{"formula": "Ti₂CaBaO₆", "sg": "P4/mmm", "case": "+2.4% biaxial strain in the (110) plane, other dimensions held", "xc": "PET-OMat-S (machine-learned potential)", "energy relative to the unstrained cell [meV/atom]": 16.68, "mean in-plane stress, positive in tension [GPa]": 8.460}
{"formula": "MoTaTiSi₆", "sg": "P2", "xc": "DFT-PBEsol", "volume [Å³/atom]": 13.8}